DFT results

* Cd2ZnSe3 (Imm2): PBE hole conductivity effective mass (directional harmonic mean) 0.168 m_0
* PbBi2TiO6 (R3), +2% biaxial strain in the (0001) plane: r2SCAN hole conductivity effective mass (directional harmonic mean) 0.828 m_0, total energy per atom referenced to zero strain 8.064 meV per atom, mean in-plane stress σ_∥ (positive = tensile) 4.491 GPa
* K₃BaSe₂Br (No. 123): LDA (remark: doubtful) hole conductivity effective mass (directional harmonic mean) 0.496 m_0
* InGaAl2S6 (P-3m1): PBEsol hole conductivity effective mass (directional harmonic mean) 0.317 m_0, G_VRH 30.90 GPa, VRH-averaged elastic modulus E 82.71 GPa, elastic constant C11 120.6 GPa, elastic constant C12 90.64 GPa
* NbVO₅ (No. 8), +1.6% isotropic strain within the (001) plane: rSCAN hole conductivity effective mass (directional harmonic mean) 2.110 m_0
* Be4I5Br3 (P1), at 0.5 GPa: PBE+D3(BJ) (remark: doubtful) hole conductivity effective mass (directional harmonic mean) 2.311 m_0
* ScPb2TaO6 (Pmm2), -3% uniaxial strain along [100], other dimensions held: r2SCAN hole conductivity effective mass (directional harmonic mean) 0.513 m_0, total energy per atom referenced to zero strain 12.83 meV per atom, uniaxial stress σ (positive in tension) -9.745 GPa
* 1T-SnSe2 (P-3m1), +1.8% shear strain between [1-100] and [0001]: TASK hole conductivity effective mass (directional harmonic mean) 0.953 m_0
* BiScO₃ (No. 161), -1% isotropic strain within the (0001) plane: PBEsol (remark: doubtful) hole conductivity effective mass (directional harmonic mean) 1.804 m_0
* NaCu₇O₄ (No. 12): PBE (remark: doubtful) hole conductivity effective mass (directional harmonic mean) 1.118 m_0
* SnGeSi2O8 (Pm), at 5 GPa: PBE hole conductivity effective mass (directional harmonic mean) 1.438 m_0
* Pb₃ZrTi₂O₉ (No. 35): PBE hole conductivity effective mass (directional harmonic mean) 0.585 m_0
* Zn₃InGaO₆ (No. 160): PW91 hole conductivity effective mass (directional harmonic mean) 0.917 m_0
* Na3RbF4 (Imma), Imma order with 50% unlike pairs: PBE+D3 (remark: doubtful) hole conductivity effective mass (directional harmonic mean) 1.717 m_0, highest phonon frequency at q = 0 for the cell used in the calculation 386.4 cm^-1
* ZrSi₂N₄ (No. 6), -1.2% strain applied along the [010] axis: GFN1-xTB (tight binding) hole conductivity effective mass (directional harmonic mean) 1.911 m_0, total energy per atom referenced to zero strain 1.427 meV per atom, uniaxial stress σ (positive in tension) -3.109 GPa
* Hf₄Pt₃NiGe₄ (No. 160): r2SCAN hole conductivity effective mass (directional harmonic mean) 0.392 m_0
* ScGa₂AlO₆ (No. 146), +2.4% strain applied along the [0001] axis: PBEsol hole conductivity effective mass (directional harmonic mean) 2.090 m_0, total energy per atom referenced to zero strain 4.383 meV per atom, uniaxial stress σ (positive in tension) 6.235 GPa
* R-Nb₂O₅, +1% strain applied along the [100] axis: PBE hole conductivity effective mass (directional harmonic mean) 1.953 m_0
* TaNbO₅ (No. 10), shear strain of +3.38% between the [010] and [100] directions: PBEsol (remark: doubtful) hole conductivity effective mass (directional harmonic mean) 2.019 m_0
* CdSn₂ZnO₄ (No. 99): rVV10 hole conductivity effective mass (directional harmonic mean) 0.711 m_0
* 1T-HfS₂, shear strain of +1.12% between the [11̄00] and [0001] directions: LAK hole conductivity effective mass (directional harmonic mean) 0.682 m_0
* KRbInAgCl₆ (No. 216): PBEsol+D3 (remark: doubtful) hole conductivity effective mass (directional harmonic mean) 0.626 m_0
* ScTaO4 (P-4m2), at 5 GPa: LAK hole conductivity effective mass (directional harmonic mean) 1.157 m_0
* B2AlSb3 (Imm2): vdW-DF hole conductivity effective mass (directional harmonic mean) 0.164 m_0, G_VRH 52.05 GPa, VRH-averaged elastic modulus E 123.5 GPa, Poisson's ratio (Voigt–Reuss–Hill average) 0.186, hardness (Vickers, empirical estimate) 7.859 GPa
* W3MoS8 (P-6m2), +1.2% biaxial strain in the (0001) plane: GFN1-xTB (tight binding) hole conductivity effective mass (directional harmonic mean) 0.662 m_0, total energy per atom referenced to zero strain 3.408 meV per atom, mean in-plane stress σ_∥ (positive = tensile) 2.604 GPa
* GeSi₂O₆ (No. 21): PBEsol (remark: doubtful) hole conductivity effective mass (directional harmonic mean) 3.036 m_0
* Al₇P₂As₅ (No. 160): LDA hole conductivity effective mass (directional harmonic mean) 0.280 m_0
* quartz-type GeO₂: GLLB-SC (remark: doubtful) hole conductivity effective mass (directional harmonic mean) 5.075 m_0
* Mg3Zn5S4Se4 (Pm), +0.75% uniaxial strain along [010]: PBE+D3 hole conductivity effective mass (directional harmonic mean) 0.394 m_0
* Ba₂ZrTiO₆ (No. 123), +2% (001) biaxial strain, out-of-plane dimension fixed: PBE (remark: doubtful) hole conductivity effective mass (directional harmonic mean) 1.351 m_0
* Sn₂Ge₂Se₅S₃, nanosheet, biaxially strained in plane by +2.4%: GLLB-SC hole conductivity effective mass (directional harmonic mean) 0.439 m_0
* Ga2AlAsSb2 (Imm2): PBEsol hole conductivity effective mass (directional harmonic mean) 0.088 m_0